Calculated properties

rev-vdW-DF2 gives Rh(CH2CHCH)(CO)2 adsorbed on RhAl(110) exposing both Al and Rh atoms a shortest bond from adsorbate Rh to surface Al of 2.43 Å, a shortest bond from adsorbate Rh to surface Rh of 2.78 Å, a shortest bond from adsorbate C to surface Rh of 2.06 Å, a longest Rh-C bond length within the adsorbate of 2.10 Å, a longest C-C bond length within the adsorbate of 1.46 Å and a longest C-O bond length within the adsorbate of 1.18 Å.